Simulation summary

Formula  Symmetry  Case  Functional  Result
ordered In₀.₅GaAl₀.₅O₃  R3  -  DFT (PBE)  static dielectric constant ε_0 15.0
Pt4GeSi3  Cmc21  +1% biaxial strain in the (001) plane, other dimensions held  r2SCAN meta-GGA  theoretical E_g 0.00 eV